DFT results

PdRuIrNiSi<sub>8</sub> (space group P2/m, monoclinic) was studied in LAK (remark: doubtful: it includes the strain energy of another functional's geometry), where its mixing enthalpy with respect to P2/m Ru<sub>2</sub>IrNiSi<sub>8</sub> and P2/m Pd<sub>2</sub>IrNiSi<sub>8</sub> equals -17.55 meV/atom.